Y4PdZn (space group F-43m, #216) was studied in r²SCAN, where its Zn quadrupolar coupling constant C_Q (absolute value) equals 6.73 MHz and its highest-frequency Zn NQR line equals 2.02 MHz.
Er4YAl15 (space group R-3m, #166) was studied in r²SCAN, where its shear elastic modulus equals 66.7 GPa, its elastic modulus equals 158 GPa, its transverse contraction ratio equals 0.18, its mass per unit volume equals 5.13 g/cm^3, its bulk modulus (K) equals 82.4 GPa and its A_U equals 0.12.
Sn2BrCl3 (space group C2/m, #12) was studied in r²SCAN+rVV10, where its mean Bader charge on tin atoms equals 1.29 e, its mean Bader charge on bromine atoms equals -0.59 e and its mean Bader charge on chlorine atoms equals -0.66 e.
Within r²SCAN+rVV10, C7H7Br2N (space group P21/c, #14) is found to have a mean Bader charge on carbon atoms of 0.14 e, a mean Bader charge on hydrogen atoms of 0.09 e, a mean Bader charge on nitrogen atoms of -1.29 e and a mean Bader charge on bromine atoms of -0.18 e.